Simulation summary

Q: What does r²SCAN give for Sr2CaAlSi2 (Ibam)?
A: The total magnetic moment per atom is 0.12 μ_B/atom.

Q: What does HSE06 give for La3InCrS7 (P1)?
A: The computed energy band gap is 2.13 eV.

Q: What does r2SCAN+rVV10 give for Rb4ScPu3S8 (R-3m)?
A: The S 3p orbital occupancy per atom is 4.8 and the occupied S 3p band centre relative to the VBM is -3.00 eV.

Q: What does r2SCAN+rVV10 give for AgAu2PS4 (I222)?
A: The enthalpy of formation is -0.14 eV per atom.

Task: estimate the r²SCAN result for Mg5AuIn4 (P4/mmm).
Answer: average Bader volume per Mg atom 7.6 Å^3, average Bader volume per Au atom 32.9 Å^3 and average Bader volume per In atom 36.6 Å^3

Task: estimate the r²SCAN result for BaCu2SiSeS3 (P1).
Answer: C44 17.4 GPa, C55 10.6 GPa, C66 19.8 GPa, C14 3.6 GPa, C15 0.8 GPa and C16 9.9 GPa

Q: What does r²SCAN give for La4Ag3Si (P4/mmm)?
A: The interband imaginary permittivity ε″ at 0.5 eV is 55, the interband imaginary permittivity ε″ at 0.75 eV is 49, the interband imaginary permittivity ε″ at 1 eV is 32, the interband imaginary permittivity ε″ at 1.25 eV is 24, the interband imaginary permittivity ε″ at 1.5 eV is 18 and the interband imaginary permittivity ε″ at 2 eV is 16.

Q: What does r²SCAN give for Ni3S2 (R32)?
A: The CIE L* is 81, the CIELAB red-green coordinate a* is -2, the b* coordinate in CIELAB colour space is 5 and the C*ab is 5.

Task: estimate the r2SCAN+U+rVV10 result for CsKCuBr4 (P2_1/m).
Answer: distance to the convex hull 23 meV atom⁻¹ and mass per unit volume 3.98 g cm⁻³

Q: What does r²SCAN give for La2MgPd3Ga4 (P-4m2)?
A: The volume-normalised absorption cross-section of a small spherical particle in water over 400–700 nm is 26 μm²/μm³ and the volume-normalised absorption cross-section of a small spherical particle in water over 700–1350 nm is 5.2 μm²/μm³.

Task: estimate the r²SCAN result for Rh2Pt5Cu2 (C2/m).
Answer: Fermi-level DOS including spin-orbit effects 1.15 per eV per atom and SOC-corrected cohesive energy 4.94 eV per atom

Q: What does r²SCAN give for Na(O2)2 (P4/mbm)?
A: The total magnetic moment per atom is 0.00 μ_B/atom.

Task: estimate the HSE06 result for RbGe3As3 (Pnma).
Answer: computed direct band gap 1.34 eV and computed band gap in the presence of spin-orbit coupling 1.22 eV

Q: What does r²SCAN give for CoPt (Pmma)?
A: The cobalt 3d density of states at the Fermi energy per eV per cobalt atom is 0.89 and the platinum 5d density of states at the Fermi energy per eV per platinum atom is 0.26.

Task: estimate the r2SCAN+rVV10 result for CaLa4S5 (I4/m).
Answer: average Bader volume per Ca atom 13.5 Å^3, average Bader volume per La atom 22.5 Å^3 and average Bader volume per S atom 28.8 Å^3

Q: What does r²SCAN give for lanthanum hexaboride (Pm-3m)?
A: The density of states at the Fermi energy is 0.11 per eV per atom.

Task: estimate the r²SCAN result for Ca2MgMoN4 (Pmn2_1).
Answer: electron effective mass along a 1.3 m_e, me* along b 3.1 m_e and electron mass parallel to the c-axis 3.9 m_e

Task: estimate the r2SCAN shifted to the HSE06 gap result for Sr2CaPN (P4/mmm).
Answer: n∞ 2.65, optical dielectric constant 7.02, 589 nm refractive index 3.05, long-wavelength refractive-index anisotropy 0.145, 589 nm birefringence 0.118 and threshold energy for direct absorption of 1 per micrometer 1.15 eV

Task: estimate the r2SCAN shifted to the HSE06 gap result for K5LaO4 (Immm).
Answer: threshold energy for direct absorption of 1 per micrometer 3.17 eV, computed absorption onset relative to the band gap 0.29 eV, threshold energy for direct absorption of 10 per micrometer 3.69 eV, direct-transition absorption coefficient α(589 nm) 0.00 per μm and ideal solar cell efficiency for a 0.5 μm thick absorber with direct absorption only 2.8 %

Task: estimate the r²SCAN result for LaB2O4F (Pbca).
Answer: electron DOS mass mde 28 m_e, electron effective density of states (Nc) at 300 K 3.8e+21 per cm³, spacing of the two lowest CBs 0.00 eV, hole eff. mass 4.1 m_e, hole DOS effective mass 5.1 m_e and effective DOS Nv (T = 300 K) 2.9e+20 per cm³

Task: estimate the r2SCAN+rVV10 result for C16H12CdN6O4 (C2/c).
Answer: hole effective mass at 20° from [101] 6.1 m_e and b-axis hole effective mass 22 m_e

Task: estimate the r2SCAN+U result for K3NiNp2O9 (P3m1).
Answer: K 3p orbital occupancy per atom 6.0, occupied K 3p band centre relative to the VBM -11.60 eV, Ni 3d orbital occupancy per atom 8.1, occupied Ni 3d band centre relative to the VBM -2.62 eV, Np 6d orbital occupancy per atom 1.8 and occupied Np 6d band centre relative to the VBM -3.39 eV

Task: estimate the r²SCAN result for Y2ZrAu6 (C2/m).
Answer: smallest gold–gold separation d_min 2.92 Å, nearest-neighbour bond length d(Y–Au) 2.95 Å and nearest-neighbour bond length d(Zr–Au) 2.95 Å

Q: What does r²SCAN give for Y2Mg3Cu9 (C222)?
A: The interband imaginary permittivity ε″ at 3 eV is 11 and the interband imaginary permittivity ε″ at 5 eV is 5.1.

Task: estimate the r²SCAN result for Y3Al2Si4 (C2/m).
Answer: density of states at the Fermi energy 0.38 per eV per atom

Task: estimate the r²SCAN result for Cs2Ni3S4 (Fmmm).
Answer: modulus of elasticity in shear 9.2 GPa, Young's modulus (Y) 24.5 GPa, Poisson's coefficient ν 0.34, mass per unit volume 4.28 g cm⁻³, bulk modulus (K) 18.9 GPa and universal anisotropy index A^U 17

Q: What does r2SCAN+rVV10 give for BaIn4Se7 (Pmn2_1)?
A: The average Bader volume per Ba atom is 31.6 Å^3, the average Bader volume per In atom is 20.1 Å^3 and the average Bader volume per Se atom is 34.9 Å^3.

Q: What does r2SCAN+rVV10 give for magnesium thioindate (P-1)?
A: The electron effective mass m* is 0.24 m_e.

Task: estimate the r²SCAN result for K3YIr2O9 (P6_3/mmc).
Answer: nearest-neighbour bond length d(Ir–O) 1.87 Å, nearest-neighbour bond length d(Y–O) 2.22 Å and nearest-neighbour bond length d(K–O) 2.88 Å

Task: estimate the r²SCAN result for ZnZr4N3 (P6_3/mmc).
Answer: reflectivity at 450 nm 57 %, reflectivity at 550 nm 59 %, reflectivity at 633 nm 58 % and reflectivity at 650 nm 58 %

Q: What does r²SCAN give for GeF3 (Fm-3m)?
A: The Pugh's ratio B/G is 3.61, the compressional wave velocity is 5.37 km s⁻¹, the transverse elastic wave velocity vt is 2.42 km s⁻¹, the mean acoustic wave velocity is 2.73 km s⁻¹, the Debye characteristic temperature is 320 K and the amorphous limit of the lattice thermal conductivity is 0.88 W/m-K.

Task: estimate the r2SCAN+rVV10 result for C11H19N4O4P (P-1).
Answer: electron DOS mass mde 14 m_e, electron effective density of states (Nc) at 300 K 1.2e+21 per cm³, spacing of the two lowest CBs 0.00 eV, hole DOS effective mass 13 m_e, effective DOS Nv (T = 300 K) 1.2e+21 per cm³ and VB1–VB2 splitting 0.22 eV